Computed values

- tetragonal CaWS₄ (No. 88): DFT-r2SCAN mass density 3.993 g/cm^3, avg. NN distance rNN 2.324 Å, unit-cell parameter a 6.227 Å, c lattice constant 15.11 Å, average distance from Ca to its 8 nearest neighbors 3.025 Å
- orthorhombic ordered Ta₃Te₁.₅S₀.₅ (No. 38), -1% [010] uniaxial strain: r²SCAN+D3(BJ) (remark: without LO-TO splitting) highest phonon wavenumber at q = 0 (without LO–TO splitting) 304 cm-1
- zinc-blende aluminum phosphide, ε_biax = +0.5% in the (110) plane: SevenNet-0 (machine-learned potential) energy difference ΔE with respect to the unstrained lattice 0.447 meV atom⁻¹, average in-plane normal stress (+ tensile, − compressive) 0.692 GPa
- Ga2BP3 (P3m1): PET-OMat-S (machine-learned potential) elastic stiffness coefficient c44 54.40 GPa, polycrystalline Poisson's ratio ν (Hill average) 0.239, empirical Vickers hardness estimate 8.988 GPa, vL (polycrystal) 6.746 km/s, vt (polycrystal) 3.952 km/s, elastic-constant Debye temperature TD 501.0 K
- tetragonal NbZn₂Al₃ (No. 123): DFT (LDA) (remark: doubtful: it includes the strain energy of another functional's geometry) E_form -0.07 eV per atom
- rock-salt titanium carbide (No. 225): DFT (LDA) (remark: without LO-TO splitting) highest phonon wavenumber at q = 0 (without LO–TO splitting) 553 cm-1
- Fe2AlSi2 (P-3m1): DFT-HSE06 E_form 0.24 eV per atom
- monoclinic AgAlSe₂O₈ (No. 12): DFT-HSE06 (remark: doubtful) hole effective mass mh* harmonically averaged over directions 4.829 m0
- tetragonal ScB₃As₄ (No. 115): GFN1-xTB (tight binding) (remark: doubtful: it relaxed to a cell whose proportions differ from the given one's by over 8%) lowest Γ-point phonon frequency excluding acoustic modes (imaginary reported as negative) -59.24 cm-1
- rhombohedral MgInAlO₄ (No. 160): DFT (LDA) calculated direct gap Eg,dir 2.799 eV
- tetragonal La₃Zn₂Ga (No. 123): DFT-PBEsol average DOS within approximately ±0.4 eV of the Fermi level 0.899 states/eV per atom
- cubic Li₂CuSb (No. 216): rev-vdW-DF2 calculated direct gap Eg,dir 0.702 eV